Calculated properties

Al1 In1 Mo2 O8 (#164), -0.5% equibiaxial strain in (0001) by PET-OMAD-S (machine-learned potential) => elastic strain energy 0.415 meV/atom, half-trace of the in-plane stress tensor (compression negative) -0.829 GPa
Mg6 O3 S1 Se2 (#1), +1% equibiaxial strain in (100) by DFT-PBEsol => elastic strain energy 1.397 meV/atom, half-trace of the in-plane stress tensor (compression negative) 1.294 GPa
Bi1 In1 O2 (#194), -3.6% equibiaxial strain in (11$\bar{2}$0) by DFT (r2SCAN) (remark: doubtful) => elastic strain energy 29.72 meV/atom
At1 Bi1 S1 (#11), uniaxial [100] strain of +3% by r2SCAN+D3(BJ) => elastic strain energy 0.918 meV/atom, uniaxial stress (+ tensile, − compressive) 0.271 GPa
Cd1 S4 Se2 Zn5 (#156), +6.75% shear, axes [0001] and [11$\bar{2}$0] by Stillinger-Weber (force field) => elastic strain energy 9.542 meV/atom, shearing stress 2.144 GPa
ordered In$_{0.5}$Ga$_{0.5}$As (#8), +0.75% equibiaxial strain in (001) by MACE-MPA-0 (machine-learned potential) => elastic strain energy 0.797 meV/atom, half-trace of the in-plane stress tensor (compression negative) 0.632 GPa
AgNO3 (R-3c), +3% shear strain between [0001] and [11-20] by DFT (r2SCAN) => elastic strain energy 0.413 meV/atom, shearing stress 0.337 GPa
As1 Te2 (#12), +4.5% shear, axes [001] and [010] by DFT-PBEsol => elastic strain energy 1.811 meV/atom, shearing stress 0.614 GPa